DFT results

CdGa2PbAs4 (I-42m) | DFT-PBEsol | formation energy: -0.1 eV/atom